formula & space group & system & theory & remark & result \\
\hline
HfSiO$_{4}$ & I4$_{1}$/amd & Ti$_\text{Hf}$, charge +1, spin 1/2, about C1 symmetry, nucleus: O with 1 Si at 1.61 Å and 2 Hf at 2.11 to 2.26 Å, 2.62 Å from the atom with the most spin & r2SCAN on HSE06 geometries & in a test radical the isotropic part was over 25% off the all-electron value & ¹⁷O A$_{iso}$ -4.11 MHz; ¹⁷O anisotropic hfi parameter (A∥ − a)/2 -8.06 MHz \\
m-HfO$_{2}$ & - & Lu$_\text{Hf}$, charge +1, spin 1, about C1 symmetry, nucleus: O with 3 Hf at 2.04 to 2.17 Å, 2.72 Å from the atom with the most spin & PBEsol on HSE06 geometries & a lower, rearranged state exists & ¹⁷O A$_{iso}$ -3.85 MHz; ¹⁷O anisotropic hfi parameter (A∥ − a)/2 -6.77 MHz; ¹⁷O NQCC -1.30 MHz; net spin within the atom's Voronoi cell 0.099 electrons \\
monoclinic ZrO$_{2}$ & - & Ca$_\text{Zr}$, charge -1, spin 1/2, about C1 symmetry, nucleus: O with 2 Zr at 2.12 to 2.22 Å and 1 Ca at 2.28 Å, with the most spin & DD-PBE0 on HSE06 geometries & this charge is never the stable one & ¹⁷O A$_{iso}$ -37.2 MHz; ¹⁷O anisotropic hfi parameter (A∥ − a)/2 -122 MHz; ¹⁷O NQCC -14.9 MHz; net spin within the atom's Voronoi cell 0.835 electrons \\
sapphire (Al$_{2}$O$_{3}$) & - & Au$_\text{Al}$, charge -1, spin 1/2, about C1 symmetry, nucleus: O with 3 Al at 1.78 to 1.90 Å and 1 Au at 2.42 Å, 2.42 Å from the atom with the most spin & PBEsol on HSE06 geometries & - & ¹⁷O A$_{iso}$ 4.33 MHz; ¹⁷O anisotropic hfi parameter (A∥ − a)/2 0.29 MHz; ¹⁷O NQCC 2.98 MHz; net spin within the atom's Voronoi cell -0.006 electrons \\